{"formula": "Sn2Si7C", "sg": "R3m, #160", "xc": "DFT (LDA)", "density of states within about 0.4 eV of the Fermi level [states/eV per atom]": 0.129}
{"formula": "Ca2MgAg4Al3 intermetallic", "sg": "P-4m2, #115", "case": "Ti_Ca, dopant: Ti, 25%", "xc": "DFT (PBEsol)", "change in volume per atom [%]": -8.663}
{"formula": "GaNbO4", "sg": "P2/c", "xc": "DFT (r2SCAN)", "mean electron mass [m_e]": 1.08}
{"formula": "ordered Mg0.5Hg0.5Se0.25Te0.75", "sg": "Pm, #6", "xc": "PET-MAD-S 1.6 (machine-learned potential)", "shear modulus (Hill average) [GPa]": 12.63, "Young's modulus (Hill average) [GPa]": 34.21, "highest zone-centre vibration of the computed cell [cm⁻¹]": 263.3, "Poisson's ratio (Hill average)": 0.354, "longitudinal speed of sound in a polycrystal [km/s]": 3.119, "transverse speed of sound in a polycrystal [km/s]": 1.483}
{"formula": "cesium rhodium selenide CsRhSe2", "sg": "P-3m1, #164", "case": "(11-20) facet, 5.8 Å slab", "xc": "HISS", "electron affinity [eV]": 3.4}
{"formula": "ordered BeSiP0.5As1.5", "sg": "C2, #5", "xc": "DFT (r2SCAN)", "lattice constant a [Å]": 11.77, "lattice constant b [Å]": 5.283, "lattice constant c [Å]": 5.276, "β of the conventional cell [°]": 116.5}
{"formula": "Ti2Sn3S6Se4", "sg": "C2/m", "case": "sheet, 1 layer", "xc": "vdW-DF-cx", "work function [eV]": 6.0}
{"formula": "FeB2 (iron diboride)", "case": "(10-10) slab, around 10 Å in thickness", "xc": "DFT (PBEsol)", "net moment [μB/atom]": 0.1}
{"formula": "YMnFeGe2", "case": "(100) film, about 8 Å thick, with Cu for the outermost Mn", "xc": "DFT (PBEsol)", "work function [eV]": 4.1}
{"formula": "europium palladium germanide EuPdGe3", "sg": "I4mm, #107", "case": "(100) facet, 4.4 Å slab", "xc": "hybrid DFT (HSE06)", "calculated band gap [eV]": 0.0}
{"formula": "manganese aluminum fluoride MnAlF5", "sg": "Cmcm, #63", "xc": "hybrid DFT (HSE06)", "calculated widest gap near the Fermi level [eV]": 5.769, "calculated gap between filled and empty levels [eV]": 5.769, "largest spin moment on one atom [μB]": 4.396, "expt.": "MnAlF5 (phase not stated): ordered moment 4.05 μB (for Mn, 1.2 K)"}
{"formula": "ordered Ba0.5Sr1.5Zn", "sg": "C2/m, #12", "xc": "DFT (r2SCAN)", "lattice constant a [Å]": 19.59, "lattice constant b [Å]": 4.507, "lattice constant c [Å]": 13.84, "density [g/cm³]": 3.448, "mean distance to the nearest neighbour [Å]": 3.094, "β of the conventional cell [°]": 123.1}
{"formula": "Ta3AsP2", "sg": "P-6m2", "case": "Bi substituting for P, 1 in 8", "xc": "DFT (r2SCAN)", "density of states within about 0.4 eV of the Fermi level [states/eV per atom]": 0.194}
{"formula": "TaFe", "sg": "Pm-3m", "xc": "DFT (r2SCAN)", "density of states within about 0.4 eV of the Fermi level [states/eV per atom]": 0.689, "spin polarisation near the Fermi level [%]": 51.27, "largest spin moment on one atom [μB]": 1.582}
{"formula": "Nb5Mo3 intermetallic", "sg": "P4/mmm, #123", "case": "V_Nb^{0} (site 2 of 3), 32-atom host supercell", "xc": "DFT (r2SCAN)", "mean outward shift of the defect site's first shell of neighbours [Å]": -0.020, "largest shift of a host atom [Å]": 0.044}
{"formula": "Sr2RhCoSi2", "sg": "P-4m2", "case": "neutral Co-on-Si antisite, 24-atom cell", "xc": "vdW-DF", "remark": "doubtful", "net spin moment of the cell [μB]": 2.642}
{"formula": "Y3PtZn2", "sg": "P-3m1", "case": "(11-20) surface, 9.8 Å film", "xc": "hybrid DFT (HSE06)", "remark": "doubtful: it includes the strain energy of another functional's geometry", "surface energy [J/m2]": 1.1}
{"formula": "stannite Cu2HgSnTe4", "case": "Zn_Hg, 1/4 substitution", "xc": "DFT (PBEsol)", "substitution energy [eV]": -0.4}
{"formula": "barium palladium copper nitride Ba2PdCuN", "sg": "P4/mmm, #123", "case": "C_N, 1/6 substitution", "xc": "hybrid DFT (HSE06)", "density of states within about 0.4 eV of the Fermi level [states/eV per atom]": 0.222}
{"formula": "lutetium thallium sulfide LuTlS2", "sg": "R-3m, #166", "case": "(11-20) facet, 5.8 Å slab", "xc": "hybrid DFT (HSE06)", "calculated smallest direct gap [eV]": 1.980}
{"formula": "MgYPdAu intermetallic", "sg": "F-43m, #216", "xc": "hybrid DFT (HSE06)", "density of states within about 0.2 eV of the Fermi level [states/eV per atom]": 0.508, "mean Fermi velocity [10⁵ m/s]": 7.791}
{"formula": "indium oxide In6O", "sg": "R-3m, #166", "case": "N_O, 1/4 substitution", "xc": "DFT (r2SCAN)", "lattice constant a [Å]": 8.342, "lattice constant c [Å]": 21.29, "mean distance from the doped site to its 3 nearest neighbours [Å]": 2.062, "change in volume per atom [%]": -0.116}
{"formula": "NbRu3Co2Al4 intermetallic", "sg": "P4mm, #99", "case": "(110) facet, 4.2 Å slab", "xc": "hybrid DFT (HSE06)", "calculated band gap [eV]": 0.0}
{"formula": "Cu3Sn", "sg": "P63/mmc", "xc": "DFT (r2SCAN)", "density of states within about 0.2 eV of the Fermi level [states/eV per atom]": 0.249}